| Formula | Symmetry | System | Method | Remark | Result |
|---|---|---|---|---|---|
| diamond cubic Si | Fd-3m | N_i-O_i associate, charge 0, spin 1/2, about Cs symmetry, nucleus: Si with 4 Si at 2.37 to 2.43 Å, 3.3 Å from the atom with the most spin | HSE | this charge is never the stable one | net spin on the atom (in its Voronoi cell) 0.043 electrons; net s spin on the atom (in its PAW sphere) 0.006 electrons; net p spin on the atom (in its PAW sphere) -0.004 electrons; net d spin on the atom (in its PAW sphere) 0.007 electrons |
| β-Si3N4 | P63/m | Cr on Si's site, charge +1, spin 1/2, about Cs symmetry, nucleus: Si with 4 N at 1.72 to 1.77 Å, 3.06 Å from the atom with the most spin | DD-PBE0 on HSE06 geometries | - | net spin on the atom (in its Voronoi cell) 0.003 electrons |
| m-HfO2 | - | Fe_i, charge +3, spin 3/2, about Ci symmetry, nucleus: Fe with 4 O at 1.81 to 1.85 Å and 2 Hf at 2.58 to 2.59 Å, part of the defect and with the most spin | DD-PBE0 on HSE06 geometries | - | net spin on the atom (in its Voronoi cell) 2.769 electrons |
| 4H-SiC | P63mc | B on Si's site next to O on C's site, 4H polytype, charge 0, spin 1/2, on the hexagonal site of C and the quasi-cubic site of Si, about Cs symmetry, nucleus: Si with 4 C at 1.88 to 1.92 Å, 2.63 Å from the atom with the most spin | HSE | - | net spin on the atom (in its Voronoi cell) 0.046 electrons; net s spin on the atom (in its PAW sphere) 0.001 electrons; net p spin on the atom (in its PAW sphere) 0.006 electrons; net d spin on the atom (in its PAW sphere) 0.010 electrons |
| alpha-quartz O2Si | - | C_O-Cu_i associate, charge +1, spin 1, about C1 symmetry, nucleus: Cu with 1 C at 1.90 Å and 3 O at 2.05 to 2.11 Å, part of the defect, 1.9 Å from the atom with the most spin | DD-PBE0 on HSE06 geometries | the ground state is unsure | net spin on the atom (in its Voronoi cell) 0.613 electrons |